## LuSBr (Pmmn)
rVV10 results
enthalpy of formation: -2.1 eV atom⁻¹

## TaGa3 (I4/mmm)
revTPSS results
remark: doubtful: it includes the strain energy of another functional's geometry
enthalpy of formation: -0.3 eV atom⁻¹